First-principles data

We ran r2SCAN+rVV10 on K2AgFeI6 (space group C2) and found that its E_f is -0.81 eV per atom.
When LiBeBO3 (space group P-6) is calculated with DFT-r2SCAN, the E_f is -2.65 eV per atom.
When BaTe2O6 (space group Cmcm) is calculated with DFT-PBE, the E_f is -1.50 eV per atom.
When nitrosyl iodide (space group Pnma) is calculated with r2SCAN+D4, the E_f is 0.16 eV per atom.
When Lu3Ta2O9(OH) (space group P21/c) is calculated with r2SCANh, the E_f is -3.35 eV per atom.
We ran DFT-r2SCAN on CeB4 (space group P4/mbm) and found that its E_f is -0.67 eV per atom.
When Ac2IrBi (space group Fm-3m) (no spin) is calculated with DFT-r2SCAN, the E_f is -0.55 eV per atom.
When YRh2Al2 (space group P4/nmm) is calculated with DFT-r2SCAN, the E_f is -0.97 eV per atom.